LAK on r2SCAN geometries run on InGaZnO4 (amorphous, quench rate = 3 K/ps), In atom (bonded to 5 O; 3.92 Å from the defect) at an O vacancy holding one H (charge +1; as H on metal; the missing O was bonded to 2 In, 1 Ga and 1 Zn; nearest metals In at 2.1 Å, Zn at 2.2 Å, Ga at 2.2 Å, In at 2.8 Å and Ga at 3.3 Å) (remark: such values missed their lab check, which had only other elements; a learned potential made the glass; includes a lasting rearrangement of the glass) finished: C_Q(¹¹⁵In) = 141 MHz
r2SCAN+rVV10 run on β-Si3N4(0001) with 6.0 NH2 and 6.0 NH per nm², loss peak (mostly the bend of NH bonded to two Si) in the infrared difference spectrum (after less before, reacting groups only, field normal to the surface, 20 cm-1 line width) of the step N-H* + SiMe3Cl → N-SiMe2Cl* + CH4, 1.5 nm² cell (remark: not checked against measurements; the product may have lower forms) finished: integrated IR intensity of a single line as high as the loss peak, per cell = 8.9 km/mol
r2SCAN+rVV10 run on the 180° domain wall on (11-20) in wurtzite LiI, the armchair inversion boundary, at +3% biaxial strain across the polar axis finished: average length of the bonds formed by Li within a ferroelectric domain = 2.785 Å, Li mean bond length (domain wall) = 2.790 Å, average Li bond length at the saddle point of domain-wall motion = 2.782 Å
HISS run on substitutional Cl on the O site in amorphous In-Ga-O (In:Ga = 1:1), O site originally coordinated by two Ga (1.84, 1.86 Å) and one In (2.08 Å), Fermi level at the CBM, referenced to ½Cl2 and ½O2 (remark: a learned potential made the glass; not checked against measurements; one site in one model; the ion has left its site, so it's more like an interstitial near a neutral vacancy) finished: E_form, charge state -1 = 3.89 eV
LAK ΔSCF on r2SCAN geometries run on amorphous SiO2 film with TaN(001) top and bottom electrodes and 4.0 × 10¹⁴ cm⁻² of extra oxygen, mean line of the regular O atoms 3 to 5.5 Å from the metal in the amorphous SiO2 in a stack (remark: one small model of the interface; the oxide's binding energies are probably too high) finished: O 1s XPS peak position in binding energy (EF = 0, calibrated to one measured peak) = 532.63 eV
r2SCAN+rVV10//rev-vdW-DF2 run on reaction Ru(C6H6)(chd)* → Ru(C6H6)* + chd* on Ru(0001) precovered with 7.5 H per nm², 1.59 nm² cell, chd: 1,3-cyclohexadiene (remark: the same calculation in rev-vdW-DF2 missed its lab check on clean surfaces' barriers; the clean surface's value is doubtful; only an estimate, as no saddle converged; it binds differently on the clean surface) finished: transition-state energy relative to that on the clean surface, both referenced to the gas phase = 2.22 eV
HSE06 ΔSCF on r2SCAN+rVV10 geometries run on bare, unpassivated (-111) surface of the monoclinic polymorph of ZrO2, Zr atom (in C6H18N3Zr; bonded to 3 N, and to 3 O of the surface) of reacted Zr(NMe2)4 (split into C6H18N3Zr (on O and Zr) and C2H6N (on Zr)), adsorption density 0.75 nm⁻² (remark: not checked against measurements; other products may be lower; less sure for a transition metal in a compound) finished: core-level Zr 3d5/2 binding-energy shift (relative to Zr bonded to 4 N in gaseous Zr(NMe2)4) = 0.96 eV
LDA on r2SCAN+rVV10 geometries run on a shorted capacitor of polar (Pca21) Hf0.5Zr0.5O2 (111) between Al(111) electrodes, 6 cation planes thick, ordered alloy, fcc Al strained to fit the film, abrupt single-domain model, polarization counted from cubic fluorite (remark: the same calculation in r2SCAN+rVV10 missed its lab check; includes any change in the interface's bonding) finished: electron barrier with polarization pointing away from the electrode minus that with it pointing toward the electrode = -0.10 eV
hybrid DFT (HSE06) run on yttrium and titanium co-doped monoclinic ZrO2 (P21/c) on 6.25% and 3.12% of cation sites respectively, with 1.56% of O sites vacant for charge compensation, zero external stress, random alloy modelled by one Zr29Y2TiO63 SQS (remark: not checked against measurements) finished: shortest lattice parameter of the pseudocubic cell = 5.173 Å, intermediate-length cell edge in the pseudocubic setting = 5.202 Å, longest pseudocubic lattice constant = 5.326 Å
transition-state theory on HSE06-D3(BJ)//r2SCAN+rVV10 run on a-HfO2 (6.7 OH/nm²), reaction [C4H4N]* + Hf(NMe2)4 → NMe2* + [C4H4N]Hf(NMe2)3 (Hf(NMe2)4 = tetrakis(dimethylamido)hafnium) at a full inhibitor layer of pyrrole (bound by pyrrole + OH* → C4H4N* + H2O; 3.3 per nm²), cell footprint 1.19 nm², gas pressure set to 10 Pa (remark: not checked against measurements; from a constrained structure, not a true saddle; in the adsorbed product the ligand only bridges to the surface; one patch of a glass that a learned potential made; other bonds change too; the constraint may raise the top; with estimated vibrations) finished: log10(r_net / s⁻¹) per site at 150 °C, competing reactions neglected = -14.8, log10(r_net / s⁻¹) per site at 250 °C, competing reactions neglected = -13.4, log10(r_net / s⁻¹) per site at 350 °C, competing reactions neglected = -12.5
DFT (r2SCAN) run on amorphous In-Ga-Zn oxide (In:Ga:Zn = 3:1:1), O atom (bonded to 1 In, 1 Ga and 1 Zn; 3.30 Å from the defect) at an O vacancy (charge 0; the missing O was bonded to 2 In and 2 Zn; nearest metals In at 1.8 Å, Zn at 2.0 Å, Zn at 2.1 Å, In at 2.4 Å and Zn at 3.2 Å) (remark: not checked against measurements; a learned potential made the glass; with the core hole its sign may differ) finished: initial-state contribution to the O 1s binding energy shift from the average over O atoms in the defect-free film = 0.01 eV, O 1s binding energy shift without final-state effects, relative to the same atom in the absence of the defect = -0.22 eV
DFT (r2SCAN) run on nitrogen-on-oxygen substitutional defect in amorphous indium-gallium-zinc oxide (In:Ga:Zn molar ratio of 2:3:1), at an O position whose bonds measured 1.94 and 2.06 Å to Ga and 2.23 and 2.37 Å to In before the defect was created (remark: a learned potential made the glass; not checked against measurements, and a related check on crystals missed; the RPA puts such levels lower in energy; one site in one model) finished: (+1/-1) thermodynamic transition level below the conduction band edge = 0.61 eV
r2SCAN + Landauer transport run on S substituting for Si at the (101) twin boundary in MnP-type NiSi, 1.98 solute atoms per nm² (remark: this method missed its lab check on pure metals' clean boundaries; a lower structure may exist; may not be converged) finished: solute-induced increase in specific grain boundary resistance = -0.16 fΩ m², Sharvin-corrected specific resistance = 1.52 fΩ m², average probability of electron reflection = 48.7 %, area-normalised Landauer conductance, G/A = 0.3206 ×10¹⁵ S/m²
r2SCAN on HSE06 geometries run on alpha-alumina, Fe replacing Al, charge -2, spin 3/2, about C3 symmetry, nucleus: Al with 6 O at 1.89 to 1.93 Å, 2.77 Å from the atom with the most spin finished: ²⁷Al nuclear quadrupole coupling constant (NQCC) = 1.26 MHz, spin density integrated over the atom's Voronoi cell = 0.001 electrons
r2SCAN + T-matrix and Boltzmann transport run on germanium, substitutional N, -1 charge state, 1 × 10²⁰ defects per cm³, excluding phonon scattering by free carriers (remark: this method missed its lab check on dopants that give free carriers; sensitive to a small gap between the defect's levels) finished: ⟨τph-def⁻¹⟩ at 0.5 THz (IFC perturbation only) = 0.051 ns⁻¹, ⟨τph-def⁻¹⟩ at 1 THz (IFC perturbation only) = 0.90 ns⁻¹, ⟨τph-def⁻¹⟩ at 1.5 THz (IFC perturbation only) = 5.9 ns⁻¹, ⟨τph-def⁻¹⟩ at 2 THz (IFC perturbation only) = 25 ns⁻¹, ⟨τph-def⁻¹⟩ at 3 THz (IFC perturbation only) = 24 ns⁻¹, ⟨τph-def⁻¹⟩ at 4 THz (IFC perturbation only) = 52 ns⁻¹
hybrid DFT (HSE06) run on silicon, Nb in an interstitial position, charge 0, spin 1/2, about C3v symmetry, nucleus: Si with 4 Si at 2.32 to 2.48 Å and 1 Nb at 2.46 Å, 2.46 Å from the atom with the most spin, mean of 3 alike (remark: sensitive to the k-mesh) finished: spin density integrated over the atom's Voronoi cell = 0.023 electrons, spin-up minus spin-down s occupation in the atom's PAW sphere = -0.001 electrons, net p-electron spin within the atom's projector augmented-wave sphere = -0.001 electrons, d-projected spin magnetization within the atom's PAW sphere = 0.004 electrons
DFT-LDA run on boron-doped wurtzite Al0.75Sc0.25N (8.33% of cation sites), (0001) film, equibiaxial strain +3%, one SQS realization (Al32Sc12B4N48), lowest unconstrained path found for polarization switching in 48 f.u. (remark: not checked against measurements) finished: energy barrier to polarisation reversal, ΔEb = 26.9 meV per formula unit
DFT (r2SCAN) run on an O vacancy holding one H in amorphous In-Ga-Zn oxide (In:Ga:Zn = 1:1:4), Fermi level at the conduction band minimum, against ½O2 and ½H2 (remark: a learned potential made the glass; not checked against measurements; some of its traps are shallow in r2SCAN, and may ionise in a larger cell) finished: standard deviation of the site-dependent formation energy for the charge state q = -1 = 0.44 eV
HSE06 (partly with r2SCAN force constants) + T-matrix and Boltzmann transport run on wurtzite AlN (P63mc), interstitial Ni, neutral, 1e20 defects/cm³, averaged over directions (remark: the same calculation in r2SCAN missed its lab check) finished: κph at 300 K for a 20 nm phonon-boundary scattering length = 28.6 W/mK, κph at 300 K for a 100 nm phonon-boundary scattering length = 59.2 W/mK, κph at 300 K for a 1000 nm phonon-boundary scattering length = 96.8 W/mK
RPBE//rev-vdW-DF2 run on dissociation of adsorbed Cu(CF3C(O)CC(CF3)O) into Cu* and CF3C(O)CC(CF3)O* on Cu(111) (remark: this method puts whole depositions too far uphill) finished: reaction energy relative to isolated adsorbed species, without coadsorbate interactions = 0.09 eV
HSE06 ΔSCF on r2SCAN+rVV10 geometries run on a-SiO2 (4.1 OH/nm²), N atom (in C4H12N2Sn; bonded to 2 C and Sn; accepting an H bond from O) of the adsorbed product of the step O-H* + O-Sn(NMe2)3* → (O)2Sn(NMe2)2* + HNMe2 (earlier: Sn(NMe2)4 binds at O-H and loses NMe2 as HNMe2), adsorption density 0.69 nm⁻² (remark: its lab check passed, but had no case like this; one small patch, and a learned potential made the glass; the surface is metastable, as it has a lower form; the product may have lower forms) finished: N 1s binding energy (referenced to the vacuum level of the adsorbate-free surface, calibrated to one measured line) = 405.00 eV
ωB97M-V/SMD//B3LYP-D4 with no outer waters run on aqueous conversion of [Cu(CH3O3S)(H2O)5]⁺ (octahedral, doublet, ligand bound by 1 sulfuryl O) to [Cu(CH3O3S)(H2O)4]⁺ (square pyramidal, doublet, ligand bound by 1 sulfuryl O), balanced by liquid water; ligand, in any protonation state: methanesulfonate (remark: not checked against measurements) finished: ΔG° at 25 °C = 4.4 kJ/mol
hybrid DFT (HSE06) run on an O vacancy with added 2 H near the interface of amorphous HfO2 on amorphous SiO2, 0.3 Å into the amorphous HfO2 from interface 1 (remark: one site in one model) finished: total spin magnetisation in charge state +2 = 0.00 μ_B
DFT (r2SCAN) run on polar orthorhombic (Pca21) Hf0.5Zr0.5O2 with Ti on 6.25% of the cation sites, (001) film at 0% biaxial strain, one quasi-random Hf15Zr15Ti2O64 cell, uniform polarization reversal with the polar and spacer layers swapping roles (remark: not checked against measurements) finished: energy difference between the reversed and initial states at fixed dopant positions = 0.0 meV per formula unit, spontaneous polarization Ps (half the switched charge along c) = 50.2 μC/cm2
rev-vdW-DF2 on r2SCAN+rVV10 geometries run on Sb adatom on free-standing O-doped 1H-MoS2 monolayer (one upper-face S replaced by O) (remark: not checked against measurements; assumes that the spin changes freely) finished: top-to-bottom penetration barrier (Eb) from the as-landed adsorbed state = 6.00 eV, through-layer migration barrier for an atom landing on the lower face, relative to its landing site = 6.02 eV
DFT (PBEsol) run on interstitially B-doped Σ9 (114)[1-10] symmetric tilt GB of bcc Mo, boundary decorated with one B atom per 0.21 nm², elongated along its normal at 0 K with the cross-section held fixed, bicrystal cell of 36 sites, smallest width 4.5 Å, interboundary distance 14 Å (remark: not checked against measurements; usually a few % past an instability) finished: ideal tensile strength σ_max (peak normal stress) = 41.9 GPa
r2SCAN-D4//ωB97X-D3(BJ) run on gaseous Nb(O)H, name: hydridooxoniobium (remark: not checked against measurements) finished: ionisation energy (vertical) = 7.74 eV, adiabatic ionisation energy = 7.69 eV, vertical electron affinity = 0.88 eV
r2SCAN + T-matrix and Boltzmann transport run on c-boron nitride, V_N, charge state +1, free-carrier scattering neglected (remark: this method missed its lab check on dopants that give free carriers; the defect's scattering is probably a little low; a lower structure may have been missed; this charge state may not be the stable one) finished: κ_lat(300 K) at a defect concentration of 1×10¹⁷ cm⁻³ = 813 W/mK, kL (300 K, defect conc. 1e18 cm⁻³) = 798 W/mK, lattice thermal conductivity at 300 K for a defect concentration of 1 × 10¹⁹ cm⁻³ = 693 W/mK, κph (T = 300 K, N_def = 1 × 10²⁰ cm⁻³) = 399 W/mK, lattice thermal conductivity at 300 K for a defect concentration of 1 × 10²¹ cm⁻³ = 163 W/mK
RPBE + transition-state theory with a kT/h prefactor run on Si2=N• dangling bond near the Si3N4/polar Al0.25Ga0.75N interfaces, 1.8 Å into the amorphous Si3N4 from interface 2, the N face, (000-1), of Al0.25Ga0.75N against Si3N4, total charge 0, reaction: among the atoms of N• + H2, a step that breaks N-H and N-H and forms N-Si, N-H and Si-H (remark: one path at one site in one model; a more direct path may be much lower; the products have a lower arrangement; not checked against measurements) finished: common logarithm of the zero-point-corrected back-reaction rate in s⁻¹ at 125 °C = 9.6, common logarithm of the zero-point-corrected back-reaction rate in s⁻¹ at 400 °C = 11.2
harmonic transition-state theory on r2SCAN+rVV10//rev-vdW-DF2 run on surface step AlH2(N(CH3)2)* → AlH(N(CH3)2)* + H* on the Al-terminated RuAl(100) surface (remark: the same calculation in rev-vdW-DF2 missed its lab check on barriers) finished: 200 °C forward rate constant, log10(k/s⁻¹) = 1.6, 300 °C forward rate constant, log10(k/s⁻¹) = 3.6, 400 °C forward rate constant, log10(k/s⁻¹) = 5.0, log10 of the reverse reaction rate per site in s⁻¹ at unit coverages and 300 °C = 10.4, log10 of the reaction probability per incident gas molecule at 300 °C = 0.0
RPBE//r2SCAN+rVV10 run on H-covered In0.5Ga0.5P(001), 2×2 reconstructed, reaction AsH3(g) + H* → AsH2* + H2(g) (exchange with a surface group; the molecule's H atom bonds to the surface group's H atom, and the rest of the molecule stays on the surface) at a surface P atom, one hydrogen atom per dimer, 1.28 nm² surface cell (remark: not checked against measurements; one random arrangement of the alloy) finished: activation barrier from the adsorbed state = 1.33 eV, TS energy vs. separated reactants = 1.48 eV, Ea,rev (from adsorbed products) = 0.89 eV, overall energy barrier including desorption (largest rise from any state to a later one) = 1.48 eV
HISS run on 4H-silicon carbide, Rh replacing Si, at a hexagonal (h) Si lattice site, total spin moment 1 μB in the 0 charge state and 2 μB in the -1 charge state (remark: this method missed its lab check) finished: (0/-1) thermodynamic transition level above the valence band edge = 2.36 eV, (0/-1) thermodynamic transition level below the conduction band edge = 1.32 eV